First-principles data

Task: estimate the PBEsol result for TiSiO4 in P2 (-1.5% biaxial strain in the (001) plane).
Answer: mean atomic volume 15.5 Å³ per atom

Task: estimate the PBE result for AlNbTe₂ in P3̄m1.
Answer: ρ_calc 6.465 g/cc, average nearest-neighbour interatomic distance 2.900 Å, a 3.676 Å, c-axis lattice parameter 8.231 Å and ⟨d⟩ from the Al site to its 12 NNs 3.377 Å

Task: estimate the PBEsol result for Ta3Ru2 in P4/mmm.
Answer: mean atomic volume 15.9 Å³ per atom

Q: What does PBEsol give for PbSi₄C₃Ge₂ in P3m1 (fixed SnSi₄C₃Ge₂ cell)?
A: The density of states within about 0.2 eV of the Fermi energy is 0.199 states/eV per atom.